Computed values

| formula | case | method | remark | result |
|---|---|---|---|---|
| substrate-free ZrO2 film 6 cation layers thick, cut parallel to the (100) plane of the antipolar Pbca crystal | indexed on a 10.1 × 5.3 × 5.1 Å cell, with 1 × (O added as a peroxide) on each face per 27 Å² cell | r2SCAN+rVV10 | the same calculation in HSE06 missed its lab check; the k-mesh can miss a band edge | bulk-referenced ionization potential (average of the two surfaces) 7.81 eV |
| a free-standing (100) film of 6 cation layers cut from monoclinic (P21/c) HfO2 | with 1 HCl taken up on each face per 27 Å² cell | one-shot HSE06 on r2SCAN+rVV10 orbitals and geometries | not checked against measurements; sensitive to the arrangement of H; the k-mesh can miss a band edge | E_vac − E_VBM averaged over both surfaces 9.04 eV; electron affinity χ (two-surface average) 3.60 eV; calculated E_g (counting any surface states) 5.44 eV |
| polar o-phase (Pca21) Hf0.5Zr0.5O2 (001) film with 6 layers of metal ions and vacuum on both sides | polar axis c, Hf and Zr in alternate planes, with 1 H2O taken up on each face per 26 Å² cell, faces named by its polarization as cut | r2SCAN+rVV10 | not checked against measurements; the film left that phase as it relaxed, and what it became depends on the search; sensitive to the arrangement of H; the k-mesh can miss a band edge | ionization potential of the positively poled surface 6.99 eV; IE of the P⁻ face 6.45 eV; electron affinity of the positive polar surface 2.50 eV; electron affinity χ of the negatively poled surface 1.96 eV; calculated E_g (counting any surface states) 4.49 eV |